First-principles data

HSE06 run on In in place of Si near the interface of amorphous SiO2 atop amorphous InGaZnO4 in model 2, layer: amorphous SiO2, distance from interface 1: 5.7 Å, bonded atoms: 4 O (remark: one site in one model; this method missed its lab check) finished: transition level above valence band of amorphous InGaZnO4 (0/-1) = 0.46 eV, transition level below conduction band of amorphous InGaZnO4 (0/-1) = 2.16 eV, transition level above valence band of amorphous SiO2 (0/-1) = 1.62 eV, transition level below conduction band of amorphous SiO2 (0/-1) = 5.85 eV
rev-vdW-DF2 run on reaction SiCH3* → CH3* + Si* on Si/Ti-terminated C54-TiSi2(131) (axes a < b < c) (remark: not checked against measurements) finished: reaction energy (each species adsorbed separately) = 0.09 eV
r2SCAN run on β-Si3N4 [P63/m], C on N's site next to a vacancy of N, on the N site with 3 Si neighbours at a mean 1.74 Å and the N site with 3 Si neighbours at a mean 1.74 Å, net spin 1 μB at charge -1 and 0 μB at charge -2, in a metastable form at charge -1 (remark: the pair isn't bound at some charges; such values missed their lab check) finished: relaxation energy (charge -1, from the geometry of charge -2) = 0.90 eV, Huang Rhys factor (charge -1, from the geometry of charge -2) = 17, effective phonon energy (charge -1, along the -1/-2 configuration coordinate) = 45 meV, relaxation energy (charge -2, from the geometry of charge -1) = 0.95 eV, Huang Rhys factor (charge -2, from the geometry of charge -1) = 16, effective phonon energy (charge -2, along the -1/-2 configuration coordinate) = 51 meV
r2SCAN with semicore states run on amorphous In-Ga-Zn-O (In:Ga:Zn = 1:2:1), Zn atom (bonded to 4 O at 1.98 to 2.01 Å), defect-free quenched configuration #6 (remark: such values missed their lab check; a learned potential made the glass) finished: quadrupole coupling C_Q of ⁶⁷Zn = 27.2 MHz
CCSD(T)//ωB97X-D3(BJ) run on gas-phase dissociation BMe2(CH2tBu) → BMe(CH2tBu) + CH3 (remark: not checked against measurements) finished: bond dissociation energy at 0 K = 4.29 eV
PBEsol on HSE06 geometries run on tetragonal rutile tin dioxide, Ta_Sn-Zn_Sn, charge +1, spin 1, about C1 symmetry, nucleus: Sn with 6 O at 2.03 to 2.07 Å, 4.7 Å from the atom with the most spin (remark: not a gapped ground state in this method; the isotropic part lacks core polarization) finished: isotropic ¹¹⁹Sn hyperfine coupling a = 28.5 MHz, axial ¹¹⁹Sn hyperfine coupling b (A∥ = a + 2b) = -0.12 MHz
harmonic transition-state theory on optB88-vdW//rev-vdW-DF2 run on reaction HCOOH* → HCO* + OH* on Ru(0001) precovered with 3.1 Me-amd per nm², 1.59 nm² cell, Me-amd: N,N'-dimethylacetamidinate (remark: the same calculation in rev-vdW-DF2 missed its lab check on clean surfaces' barriers; any barrier to entering the layer is left out) finished: log10 of the reaction probability per collision from the gas (300 °C, if the layer doesn't block it) = -4.5
DD-r2SCAN run on indium phosphide (InP), Se_P-H_i, minimum-energy configuration at every charge state (remark: the pair may not be bound) finished: transition level above valence band (+2/0) = 0.79 eV, pressure coefficient of the transition level's height above the valence band (+2/0) = -41 meV/GPa, pressure coefficient of the transition level's depth below the conduction band (+2/0) = 129 meV/GPa
PBEsol ΔSCF on HSE06 geometries run on Al2O3 on In0.5Ga0.5As(001) with As termination, As atom (bonded to 1 Ga at 2.45 Å, 1 Al at 2.66 Å and 1 In at 2.67 Å; 1.6 Å from the defect's centre; 0.7 Å into the In0.5Ga0.5As from the interface) at an As dangling bond (backed by one Al, one Ga and one In) with added F (charge -1; spin moment 1 μB; 0.3 Å into the In0.5Ga0.5As from the interface) in a stack (remark: atoms' shifts narrowly missed their lab check; one small model of the interface; the alloy is an ordered stand-in; the mean of any spin-split line; the passivant doesn't stay bonded at the defect; the defect has rebonded away from its first site) finished: core-level As 3d binding-energy shift (relative to the mean line inside the In0.5Ga0.5As without the defect) = -0.68 eV
r2SCAN+rVV10 run on initially bare (110)-oriented rutile GeO2 after replacement of 5.6 × 10¹⁴ O atoms/cm² with 2 Cl per atom removed, surface unit cell of 1.07 nm² (remark: a rebuilt layer, which a real surface needn't reach; sensitive to the slab's thickness) finished: number of broken back bonds in the cell = 23
PBEsol run on a single W adatom at an A step (with a square microfacet) of Mg(0001) (remark: the same calculation in r2SCAN+rVV10 missed its lab check on barriers; the adatom is metastable, as it's lower once it enters or rearranges the surface) finished: hopping barrier along the step's foot = 0.461 eV
r2SCAN+rVV10 run on amorphous Ga2O3, one N2 molecule, at one cell's bottleneck, in a ring of 5 Ga and 5 O atoms, centred 1.44 Å from the nearest atom of the undisturbed glass, closest contact N to Ga 2.26 Å, at the transition state (remark: a learned potential made the glass; bonds of the glass change; for the intact gas, which may also react with the glass; a lower path may be missing) finished: Bader charge of the molecule = -0.16 e, bond length in the molecule = 1.120 Å, largest displacement of an atom of the glass = 1.45 Å, strain energy of the glass = 1.79 eV